First-principles data

| formula | symmetry | case | theory | average outward displacement of the defect's nearest neighbors [Å] | largest displacement of a host atom [Å] |
|---|---|---|---|---|---|
| aluminum sulfide Al2S3 | R-3c | neutral Al vacancy, cell size N_atoms = 40 | PBEsol | 0.043 | 0.198 |